| formula | symmetry | case | theory | remark | result |
|---|---|---|---|---|---|
| (001)Si/HfSiO₄ structure | - | O atom (bonded to 1 Si at 1.69 Å and 2 Hf at 2.13 to 2.19 Å; 5.4 Å from the defect's centre; 3.1 Å into the amorphous HfSiO4 from the interface) at an O vacancy (charge 0; 2.8 Å into the amorphous HfSiO4 from the interface) in a stack | HSE06 ΔSCF | atoms' shifts narrowly missed their lab check; one small model of the interface; includes a wider rearrangement of the stack; atoms move off their sites | O 1s chemical shift from the average binding energy in the bulk-like region of the amorphous HfSiO₄ in the absence of the defect 0.50 eV |
| 4H-carborundum | - | complex formed by silicon-site vanadium and carbon-site chlorine, on the quasi-cubic site of C and the quasi-cubic site of Si, net spin 2 μB at charge +2 and 3 μB at charge +1 | DD-r2SCAN | the spin is unsure; such values missed their lab check | spectral width of the emission at T = 0 K (h⁺ capture, initial q = +1) 0.47 eV |
| surface step AlH(CH₃)₂(ads) → AlH(CH₃)(ads) + CH₃(ads) on Al/Rh-terminated RhAl(110) with a preadsorbed F coverage of 11.9 nm⁻² | - | supercell area of 1.01 nm² | r2SCAN+rVV10//rev-vdW-DF2 | the same calculation in rev-vdW-DF2 missed its lab check on clean surfaces' barriers; the layer has a lower arrangement that the search missed; the surface itself rearranges; may include a further rebuilding of the surface | apparent activation energy relative to the gas-phase reactant -3.37 eV |
| c-elemental silicon | - | Mgᵢ defect, charge +1, spin 1/2, about Td symmetry, nucleus: Mg with 10 Si at 2.50 to 2.78 Å, part of the defect and with the most spin | r2SCAN on HSE06 geometries | probably depends on the cell's size; sensitive to the k-mesh | ²⁵Mg nuclear quadrupole coupling constant 0.00 MHz; ∫(ρ↑ − ρ↓) dV over the atom's Voronoi cell 0.097 electrons |
| cubic gallium aluminum phosphide GaAl₃P₄ | P-43m, no. 215 | Liᵢ defect, ordered phase of the alloy, optimal growth conditions for incorporation, Li chemical potential -0.9 eV relative to its elemental reference | r2SCAN with HSE06 band edges + a hydrogenic model with r2SCAN's band mass | a lower state may be missing; not checked against measurements | energy of formation for net charge 0 with the electron chemical potential at the VBM 1.37 eV |
| gaseous Ti(tBu)(OMe)3⁻ | - | doublet, anion of: (tert-butyl)trimethoxotitanium | ωB97X-D3(BJ) | - | lowest sum of Hirshfeld atomic spin populations over one methoxido ligand 0.01; max Hirshfeld ρ_spin(OMe) over individual ligands 0.04 |
| wurtzite beryllium oxide | P63mc | substitutional Ag on the Be site | HSE06 | - | minimum stable charge state -3 e |
| the gas-phase insertion WOCl4 + SiHCl → WO(SiHCl2)Cl3 | - | - | ωB97X-D3(BJ) | - | W···Cl distance for the cleaved bond in the product 3.92 Å; MBO of the broken W–Cl bond in the product 0.03; new W–Si bond length in the product 2.56 Å; MBO(W–Si) for the new bond in the product 0.83; new Si–Cl bond length in the product 2.04 Å; MBO(Si–Cl) for the new bond in the product 1.19 |